[r2SCAN] Zr19C16As4 (0001) surface (R-3m, no. 166): surface energy γ = 0.15 J/m^2
[r²SCAN+rVV10] Y2In12Sn10PTe23 (010) surface (Imm2, no. 44): surface energy γ = 0.37 J/m^2